Computed values

reaction of adsorbed WF5 with adsorbed AlH3F to form adsorbed WHF5 and AlH2F on W(110); RPBE//rev-vdW-DF2 (remark: this method puts whole depositions too far uphill); ΔrE for separately adsorbed species: 1.03 eV
Mo(CO)6 adsorbed on an α-cristobalite SiO2(101) slab carrying 4.9 Si-CH3 per nm², coverage 0.61 per nm², intact; HSE06-D3//r2SCAN+rVV10 (remark: not checked against measurements); ΔE_ads (negative means binding): -0.42 eV
near-interface oxygen vacancy in a-Al2O3/a-In3GaZn2O8, 5.2 Å into the amorphous Al2O3 from interface 1; HISS (remark: one site in one model; one charge is only metastable; the same calculation in HSE06 missed its lab check); trap energy ET − EV for the +1/0 transition, with respect to the a-In3GaZn2O8 valence band: 3.82 eV
bare Mo(110), Mo(CO)6 adsorbed on a full inhibitor layer of pyrrole (bound by pyrrole → C4H4N* + ½ H2; 4.6 per nm²), 1.54 nm² cell; transition-state theory on optB88-vdW//r2SCAN+rVV10 (remark: not checked against measurements; with estimated vibrations); Arrhenius activation energy of molecular desorption at 250 °C: 0.59 eV; log10 of the rate constant for non-dissociative desorption in s⁻¹ at 150 °C: 9.4; log10 of the rate constant for non-dissociative desorption in s⁻¹ at 250 °C: 10.8; log10 of the rate constant for non-dissociative desorption in s⁻¹ at 350 °C: 11.6
Hf3Te2 (I4/mmm), r2SCAN structure; LAK (remark: without dispersion, so weakly bound layers or chains may lie too far apart); ρλ along the a axis at constant λ: 19.6 ×10⁻¹⁶ Ω m²; product of bulk resistivity and electron mean free path for current along c, with constant mean free path: 244 ×10⁻¹⁶ Ω m²; resistivity scaling figure of merit ρλ (constant-λ approximation, from orientation-averaged σ): 28.2 ×10⁻¹⁶ Ω m²
a-InZnO (In:Zn = 1:5), O atom (bonded to 4 Zn at 1.98 to 2.06 Å), defect-free, quenched sample 1; LAK on r2SCAN geometries (remark: such values missed their lab check; a learned potential made the glass); ¹⁷O QCC (C_Q): -2.17 MHz
InGaZnO4 (amorphous, low density, 5.24 g/cm³), O vacancy (charge +1; the missing O was bonded to 1 In and 2 Zn; nearest metals Zn at 2.0 Å, In at 2.2 Å, Zn at 2.9 Å, Ga at 3.1 Å and Ga at 3.3 Å); r²SCAN (remark: not checked against measurements; a learned potential made the glass; it may ionize in a larger cell; this form is never the stable one in HSE06); standard deviation of the full EPR spectrum due to In, Ga and H hyperfine splittings: 363.8 mT; rms width of the whole ESR spectrum from In, Ga and H hyperfine coupling with the dominant nucleus omitted: 78.9 mT; spin participation ratio (as a fraction of a cell of about 170 atoms): 0.077
Pd (Fm-3m), O bound to a monovacancy, vacancies in equilibrium, under 1 bar each of H2O and H2, if no compound forms; r2SCAN+rVV10 on rescaled r2SCAN geometries (remark: not checked against measurements; run without spin, though r2SCAN would give the crystal moments); log10 of the oxygen solubility (atoms per host atom) at 100 °C: -45.5; log10 of the oxygen solubility (atoms per host atom) at 400 °C: -25.7; log10 of the oxygen solubility (atoms per host atom) at 800 °C: -16.4
antipolar orthorhombic (Pbca) HfO2 with Al on 6.25% of the cation sites and compensating vacancies on 1.56% of the O sites, clamped to the polar phase's (001) plane at -3% biaxial strain, in its own lowest orientation, one quasi-random Hf30Al2O63 cell; LDA (remark: not checked against measurements); smallest pseudocubic lattice constant: 4.810 angstrom; intermediate-length cell edge in the pseudocubic setting: 5.012 angstrom; longest edge of the pseudocubic cell: 5.191 angstrom
(CH3)3CNH* dissociation into CH3C(CH3)NH* and CH3* on the N/Ti-terminated TiN(100) surface; harmonic transition-state theory on r2SCAN+rVV10//rev-vdW-DF2 (remark: the same calculation in rev-vdW-DF2 missed its lab check on barriers); log10(kf/s⁻¹) at 200 °C: -3.5; log10(kf/s⁻¹) at 300 °C: -0.5; log10(kf/s⁻¹) at 400 °C: 1.5; log10 of the reverse rate constant in s⁻¹ at 300 °C, per site at unit coverages: 3.1
non-crystalline In–Ga–Zn oxide with [In]:[Ga]:[Zn] = 5:1:6, O atom (neighbours Zn at 2.05 Å (which has 4 O), In at 2.09 Å (5 O), In at 2.19 Å (4 O); 2.15 Å from the defect) at an O vacancy (charge +1; the missing O was bonded to 4 In; nearest metals In at 1.7 Å, In at 2.2 Å, In at 2.3 Å, In at 2.4 Å and Zn at 3.7 Å); LAK on r2SCAN geometries (remark: not checked against measurements; a learned potential made the glass; it may ionize in a larger cell; this form is never the stable one in HSE06); one-third of the trace of the ¹⁷O hyperfine tensor: -86.0 MHz; principal ¹⁷O hyperfine coupling constant of smallest magnitude: -76.0 MHz; intermediate-magnitude principal value of the ¹⁷O hyperfine tensor: -76.0 MHz; largest-magnitude ¹⁷O A-tensor principal component: -106 MHz
amorphous In-Ga-Zn oxide (In:Ga:Zn = 5:1:3), In atom (bonded to 6 O; 3.95 Å from the defect) at an O vacancy holding two H (charge 0; as two H on metals; the missing O was bonded to 2 In and 1 Zn; nearest metals In at 2.1 Å, In at 2.1 Å, Zn at 2.2 Å, In at 3.2 Å and Zn at 3.2 Å); HSE06 on r2SCAN geometries (remark: such values missed their lab check, which had only other elements; a learned potential made the glass); C_Q(¹¹⁵In): 157 MHz
aqueous cleavage of the Si-Ge bond of SiH-Ge at a corner of a ten-atom cage cut from silicon and capped with H, as on a (111) face, with Si elsewhere (a cluster model of SiGe) by OH⁻, 3 further explicit waters, etchant at 1 mol/L, direct path with no adduct; ωB97M-V/C-PCM//B3LYP-D4 (remark: this method missed its lab check); reactant-complex free energy at 25 °C, referenced to the free reactants: 41.2 kJ/mol; TS1 Gibbs energy at 25 °C referenced to the separated reactants (silicon–oxygen bond formation, silicon–germanium bond cleavage and hydrogen transfer): 48.5 kJ/mol; ΔG of the intermediate vs. separated reactants (bond broken, new group bound to the center, 25 °C): -2.7 kJ/mol; relative Gibbs energy of TS2 (hydrogen transfer, 25 °C, separated reactants as zero): 33.8 kJ/mol; G(product complex) − G(separated reactants) at 25 °C: -33.3 kJ/mol
Si dangling bond (backed by two Si and one O) near the interface of SiO2 on Si(001) (model 3), 0.8 Å into the Si from interface 2; TASK (remark: one site in one model; one charge is only metastable; the same calculation in HSE06 failed its lab check); Et − Ev (0/-1), Si: 1.26 eV
product complex of the gas-phase reaction Si(CH3)2(N(CH3)2)2 + HOSiH2OSiH2OH → Si(CH3)2(N(CH3)2)(OSiH2OSiH2OH) + HN(CH3)2, singlet; second reactant: a molecular model of a pair of neighbouring silanols; surface modeled: silica; ωB97M-V//ωB97X-D3(BJ) (remark: not checked against measurements); enthalpy relative to the separated reactants at 298 K: -128.7 kJ/mol
reaction Ir(C2H4)2(acac)* + O* → Ir(CH3C(O)CC(CH3)O)(C2H4)2* + OH* on Ir(111), acac: acetylacetonate; optB88-vdW//rev-vdW-DF2 (remark: the same calculation in rev-vdW-DF2 missed its lab check; the barrier may be too low, as DFT didn't follow the whole path); Ea relative to separately adsorbed reactants: 1.49 eV
hydroxylated monoclinic HfO2(001), with 7.6 bridging OH per nm², etch step *Hf + *OH + HF(g) → *Hf-F + H2O(g) (HF turning OH into H2O), 1.06 nm² cell; rev-vdW-DF2//r2SCAN+rVV10 (remark: not checked against measurements; a better way to the gas may need less; the barrier may be largely the molecule's release from another site); highest overall barrier between any state and a later state, with the desorption step counted: 0.56 eV
an isolated pair of neutral F and Sr atoms, lowest electronic state found, relative to the separate atoms; scalar-relativistic PBE0 (remark: not checked against measurements); interaction potential at an internuclear distance of 1 Å: 49.47 eV; interaction potential at an internuclear distance of 1.1 Å: 29.79 eV; interaction potential at an internuclear distance of 1.2 Å: 17.56 eV; interaction potential at an internuclear distance of 1.3 Å: 9.508 eV; interaction potential at an internuclear distance of 1.4 Å: 4.019 eV; interaction potential at an internuclear distance of 1.5 Å: 0.272 eV
reaction [Cu(H2O)6]²⁺ + C3H2O4²⁻ ⇌ [Cu(C3H2O4)(H2O)3] + 3 H2O in aqueous solution, ligand, in any protonation state: malonate; ωB97M-V/SMD//B3LYP-D4 with 12 explicit outer waters (remark: this method missed its lab check; the method's mean absolute error on like measurements is 1.8 log units); binding constant expressed as log10 K at 25 °C: 9.5; standard Gibbs free energy change for the reaction at 25 °C: -54.1 kJ/mol
reaction MoHCp2* → MoH(Cp)* + (Cp)* on Si-terminated tetragonal MoSi2(112); rev-vdW-DF2 (remark: this method missed its lab check); reaction barrier measured from the adsorbed reactant: 0.94 eV
oxygen vacancy in amorphous In–Ga–Zn–O (In:Ga:Zn = 1:4:1), 174-atom sample no. 5; DD-PBE0 (remark: a learned potential made the glass; not checked against measurements); Ec − E(+2/0), lowest-energy site for each charge state: 0.66 eV
non-crystalline Si4O5N2, reaction Si-N + H2O → Si-OH + H-N of one molecule with one Si-N bond, at one 1.73 Å bond picked as typical, with the attacked Si bonded to 2 O and 2 N, and the leaving N to 3 Si at angles of 131° and 131° to the bond; PBE0-D3(BJ) on r2SCAN+rVV10 geometries (remark: not checked against measurements; a learned potential made the glass); initial-state energy (molecule next to the bond) referenced to the free gas and the bare glass: -0.60 eV
gas-phase reaction Mo((CH3)3CN)2Cl2 → Mo(CH3C(CH3)N)((CH3)3CN)Cl2 + CH3; a collision-limit estimate on CCSD(T)//PBE0-D3(BJ) with Lindemann falloff (remark: not checked against measurements); log10 of the upper limit to the rate constant in s⁻¹ at 300 °C in 100 Pa of N2: -4.7
reaction CH3C(CH2)CH2* → tmm* + H* on Al-terminated θ-CuAl2(001), tmm: trimethylenemethane; harmonic transition-state theory on r2SCAN+rVV10//rev-vdW-DF2 (remark: the same calculation in rev-vdW-DF2 missed its lab check on barriers); log10(kf/s⁻¹) at 200 °C: 2.4; log10(kf/s⁻¹) at 300 °C: 4.4; log10(kf/s⁻¹) at 400 °C: 5.7; log10 of the reverse rate constant in s⁻¹ at 300 °C, per site at unit coverages: 1.0